Calculated properties

SrCu (Pnma), neutral Cu vacancy (site 1 of 2), 32-atom cell by PBEsol => electronic DOS in a window of about ±0.4 eV centered on the Fermi energy 0.569 states/eV per atom
Co<sub>11</sub>Ir<sub>3</sub> (P-6m2), substitutional Au on the Ir site (site 1 of 2), 16.7% Au by r2SCAN => electronic DOS in a window of about ±0.4 eV centered on the Fermi energy 0.895 states/eV per atom, spin polarization P close to the Fermi level -53.44 %, net spin magnetisation per cell 43.12 μB, largest local magnetic moment (spin contribution) 2.074 μB
HgCs<sub>2</sub>F<sub>5</sub> (P4/mmm), substitutional Zn on the Hg site, 1 in 4 by r²SCAN+D3(BJ)-ATM+SOC => electronic DOS in a window of about ±0.4 eV centered on the Fermi energy 0.440 states/eV per atom
InTl<sub>2</sub>Fr (P2<sub>1</sub>/m) by HSE12s => electronic DOS in a window of about ±0.4 eV centered on the Fermi energy 0.437 states/eV per atom
GaSc<sub>2</sub>YN (P4/mmm), neutral interstitial B, 30-atom cell by PBEsol => electronic DOS in a window of about ±0.4 eV centered on the Fermi energy 0.445 states/eV per atom
infinite-layer CuCaO<sub>2</sub>, substitutional Sc on the Ca site, 1 in 8 by r2SCAN => electronic DOS in a window of about ±0.4 eV centered on the Fermi energy 0.162 states/eV per atom
PtSeTe (P-3m1), neutral Pt vacancy (next to 6 Te), 36-atom cell by r²SCAN+D3(BJ) => electronic DOS in a window of about ±0.4 eV centered on the Fermi energy 0.382 states/eV per atom
Cu<sub>2</sub>SrO<sub>3</sub> (Cmmm), substitutional Bi on the Sr site, 1 in 6 by r²SCAN+SOC => electronic DOS in a window of about ±0.4 eV centered on the Fermi energy 0.311 states/eV per atom
Al2CuPtRu2 (#123), substitutional Ag impurity at the Pt site (Ag_Pt), 1 in every 4 substituted by MS-PBEl => electronic DOS in a window of about ±0.4 eV centered on the Fermi energy 0.796 states/eV per atom
AlTa<sub>3</sub>C<sub>2</sub> MAX phase, substitutional vanadium on the Ta site (3-fold site), 1 in 24 by r2SCAN => electronic DOS in a window of about ±0.4 eV centered on the Fermi energy 0.199 states/eV per atom
Co7Pd2Ni (P3m1), Cu substituting for Co (site 4 of 7), 3.57% Cu by r2SCAN => electronic DOS in a window of about ±0.4 eV centered on the Fermi energy 0.776 states/eV per atom, spin polarization P close to the Fermi level -64.80 %, net spin magnetisation per cell 55.94 μB, largest local magnetic moment (spin contribution) 2.134 μB
Zn<sub>2</sub>Ir<sub>2</sub>B (P4/mbm) by HSE06 => electronic DOS in a window of about ±0.4 eV centered on the Fermi energy 0.262 states/eV per atom
Ga<sub>2</sub>Zn<sub>2</sub>Pt<sub>2</sub>Mg (R-3m), substitutional Ni on the Pt site, 1 in 8 by optB88-vdW => electronic DOS in a window of about ±0.4 eV centered on the Fermi energy 0.271 states/eV per atom
SnPdPtRh (Pmmm), neutral vacancy on the Sn sublattice, 32-atom cell by r²SCAN+SOC => electronic DOS in a window of about ±0.4 eV centered on the Fermi energy 0.852 states/eV per atom
Pt5PdAg2 (C2/m) by PBEsol => electronic DOS in a window of about ±0.4 eV centered on the Fermi energy 1.206 states/eV per atom
ErAuCu4 (F-43m) by PBEsol (remark: doubtful) => electronic DOS in a window of about ±0.4 eV centered on the Fermi energy 1.219 states/eV per atom
Sn7Ge6Si3 (P3m1) by HSE06 => electronic DOS in a window of about ±0.4 eV centered on the Fermi energy 0.098 states/eV per atom
Mg3YRhNi7 (Cm) by PBEsol => electronic DOS in a window of about ±0.4 eV centered on the Fermi energy 0.920 states/eV per atom
Ta3Sn (Pm-3n), Ir substituting for Sn, 1 in 8 by r2SCAN => electronic DOS in a window of about ±0.4 eV centered on the Fermi energy 0.878 states/eV per atom
IrHf<sub>2</sub>Si<sub>2</sub> (C2/m) by HSE06 => electronic DOS in a window of about ±0.4 eV centered on the Fermi energy 0.263 states/eV per atom
Pd<sub>9</sub>V<sub>2</sub>Y (P4/mmm), neutral vacancy on the Pd sublattice (site 1 of 4), 24-atom cell by PBEsol => electronic DOS in a window of about ±0.4 eV centered on the Fermi energy 0.802 states/eV per atom, spin polarization P close to the Fermi level 63.71 %, net spin magnetisation per cell 3.708 μB, largest local magnetic moment (spin contribution) 1.048 μB
4Ha-niobium diselenide, substitutional Ag on the Nb site (site 3 of 3), 1 in 12 by rVV10 => electronic DOS in a window of about ±0.4 eV centered on the Fermi energy 0.757 states/eV per atom
Ti<sub>2</sub>LaBaO<sub>6</sub> (P4/mmm), neutral vacancy on the O sublattice (site 2 of 3), 30-atom cell by PBEsol => electronic DOS in a window of about ±0.4 eV centered on the Fermi energy 0.335 states/eV per atom
CuY<sub>2</sub>Ca (P4/mmm) by HSE06 => electronic DOS in a window of about ±0.4 eV centered on the Fermi energy 0.764 states/eV per atom